When Ca₂Ag₂SiO₅ (P1̄, triclinic) (no spin) is calculated with DFT (r2SCAN), the energy of formation is -2.35 eV/atom.
We ran AFQMC on cohesion (with the RPA's size correction) on CaZn3O4 (Cm) and found that its cohesive energy by AFQMC is 4.10 eV per atom and its share of the cohesive energy that comes from correlation is 38 %.